{"compound": "Cs-Rb-In compound CsRb2In9", "space_group": "I-4m2, No. 119", "method": "r²SCAN", "CsIn3–RbIn3 mixing energy (I-4m2 endmembers as reference) [meV/atom]": 4.267}